Computed values

Task: estimate the HSE12 result for CoI2O6(001) surface (space group No. 4) (d_slab = 9.3 Å).
Answer: valence band maximum below the vacuum level 7.26 eV

Task: estimate the DFT-r2SCAN result for As2La(001) surface (space group No. 14) (d_slab = 20.3 Å).
Answer: valence band maximum below the vacuum level 3.65 eV

Task: estimate the DFT-HSE06 result for Al3As2InSb2(11-20) surface (space group No. 156) (d_slab = 4.2 Å).
Answer: valence band maximum below the vacuum level 5.80 eV

Q: What does DFT-HSE06 give for the (001) surface of SnZnO2 (space group P-1) (22.2 Å film)?
A: The valence band maximum below the vacuum level is 5.78 eV.